Formula; Symmetry; Case; Method; Remark; Result
TaMo7; R-3m; (10-10) surface, 3.9 Å film; GGA-PBEsol; -; γ_surf 3.3 J m⁻²
Fe5Si; P4/mmm; Pb substituting for Si, 1 in 4; GGA-PBEsol; -; "near-Fermi-level density of states (DOS, window half-width ≈ 0.4 eV) 1.023 states/eV per atom; spin polarisation near the Fermi level 12.75 %; net spin magnetisation per cell 37.77 μ_B; maximum local spin moment 2.538 μ_B"
Pd3Sb2; Ibam; (010) surface, 21.7 Å thin film; HSE; doubtful: it includes the strain energy of another functional's geometry; γ_surf 0.6 J m⁻²
Y3Sc2GaSe6; Cm; -; AM05; -; ΔHf -1.6 eV/atom
CrPt6In; P4/mmm; Nb atom occupying a Cr lattice site, substituted fraction x = 1/4; BEEF-vdW; -; "near-Fermi-level density of states (DOS, window half-width ≈ 0.4 eV) 0.826 states/eV per atom; spin polarisation near the Fermi level 35.86 %; net spin magnetisation per cell 8.527 μ_B; maximum local spin moment 2.855 μ_B"
CaMg2S3; Immm; -; r²SCAN; -; "a-axis lattice constant 3.779 angstrom; b lattice parameter 5.443 angstrom; c-axis lattice parameter 11.37 angstrom"
ScPdAu4; -; (010) film, about 9 Å thick (on the ordered crystal's own axes), with Cu for the outermost Au; GGA-PBEsol; -; calculated band gap Eg 0.0 eV
W2TlInO2Br8; P-1; -; r2SCAN+rVV10; -; ΔHf -1.2 eV/atom
YCo2P2; P-3m1; C atom occupying a P lattice site, substituted fraction x = 1/12; GGA-PBEsol; -; substitutional energy 2.5 eV
CaMnF6; Fm-3m; (001) surface, 12.1 Å thin film; PBEsol+U; -; maximum local spin moment 2.852 μ_B
W5MoAl2; P-4m2; Ge substituting for Al, 1 in 8; HSE; -; near-Fermi-level density of states (DOS, window half-width ≈ 0.4 eV) 0.343 states/eV per atom
MgBe2Zn2S5; R3m; Ga atom occupying a Zn lattice site (site 2 of 2), substituted fraction x = 1/6; r²SCAN; -; "a-axis lattice constant 3.697 angstrom; c-axis lattice parameter 46.50 angstrom; average distance from the dopant site to its 4 nearest neighbors 2.437 angstrom; ΔV/V (per-atom volumes) 1.423 %"
Ba2MgSbO6; Fm-3m; -; GGA-PBEsol; -; near-Fermi-level density of states (DOS, window half-width ≈ 0.4 eV) 0.656 states/eV per atom
WCr4; I4/m; (110) surface, 9.2 Å thin film; MACE-MPA-0 (machine-learned potential); -; γ_surf 3.4 J m⁻²
UHg2; P6/mmm; (10-10) surface, 4.4 Å thin film; HSE; -; magnetization M 1.6 Bohr magnetons per atom
SnGe2Se2Te; Cmc21; (010) surface, 9.1 Å film; DFT-LDA; -; electron affinity χ 4.0 eV
Sc2CuSe; Cmcm; -; rVV10; -; near-Fermi-level density of states (DOS, window half-width ≈ 0.2 eV) 0.688 states/eV per atom
monoclinic BaBiO3; C2/m; W substituting for Bi (site 2 of 2), 1 in 6; r²SCAN; -; "a-axis lattice constant 10.60 angstrom; b lattice parameter 6.153 angstrom; c-axis lattice parameter 6.220 angstrom; average distance from the dopant site to its 6 nearest neighbors 1.936 angstrom; ΔV/V (per-atom volumes) -0.259 %"
CsZnBr3; C2/m; (001) surface, 11.6 Å thin film; r²SCAN; -; ionization energy 6.6 eV
GaAl4Se7; Pmn21; neutral Al-on-Se antisite defect (site 1 of 4), 24-atom simulation cell, with respect to the elemental phases; PBEsol+D3(BJ); doubtful: it includes the strain energy of another functional's geometry; formation enthalpy 1.6 eV
cinnabar-type HgSe; P3221; Mo atom occupying a Hg lattice site, substituted fraction x = 1/12; DFT-LDA; doubtful: it includes the strain energy of another functional's geometry; substitutional energy 1.5 eV
PdAuSn6Sb2; C2; (100) surface, 11.6 Å thin film; r2SCAN+SOC; -; calculated band gap Eg 0.0 eV
V15Rh; Pm-3m; -; MS-B86bl; -; near-Fermi-level density of states (DOS, window half-width ≈ 0.4 eV) 1.420 states/eV per atom
AlNbCN; P3m1; (11-20) surface, 6.4 Å film; HSE; -; calculated lowest direct bandgap 0.880 eV
Fe2Co3; -; (0001)-cut slab, slab thickness ca. 8 Å, Miller indices {111} in the underlying cubic lattice, Mn substitution at the outermost Co positions; N12; -; magnetization M 2.4 Bohr magnetons per atom
LaYP2; P4/mmm; Gd atom occupying an Y lattice site, substituted fraction x = 1/8; GGA-PBEsol; -; "near-Fermi-level density of states (DOS, window half-width ≈ 0.4 eV) 0.159 states/eV per atom; spin polarisation near the Fermi level 0.71 %; net spin magnetisation per cell 6.954 μ_B; maximum local spin moment 6.970 μ_B"
ZrRh2Cu; P4/mmm; neutral Zr vacancy, supercell of 32 atoms; r²SCAN; -; near-Fermi-level density of states (DOS, window half-width ≈ 0.4 eV) 0.931 states/eV per atom
MgAl10O16; R3m; neutral O vacancy (site 4 of 8), 27-atom simulation cell, with respect to the elemental phases; LAK; -; formation enthalpy 7.2 eV
Ti3TaMn2; P4/mmm; -; GGA-PBEsol; -; ΔHf -0.2 eV/atom
Ga7AlTe4Se4; P3m1; Pb atom occupying a Ga lattice site (site 5 of 7), substituted fraction x = 1/21; CAM-B3LYP; doubtful; "calculated largest gap near EF 1.126 eV; net spin magnetisation per cell 1 μ_B"
PtNb2Se6; C2/m; -; r2SCAN+rVV10+SOC; -; near-Fermi-level density of states (DOS, window half-width ≈ 0.2 eV) 0.182 states/eV per atom
Mg6Y2Zr; P6/mmm; -; WC; -; incompressibility 47 GPa